Calculated properties

Formula, Space group, Functional, Remark, Energy relative to the composition-weighted average of Fr2MgS2 and Fr2MgSe2 in their Ibam forms [meV atom⁻¹]
Fr2MgSeS, "Ima2, orthorhombic", SCAN, doubtful: it includes the strain energy of another functional's geometry, 3.400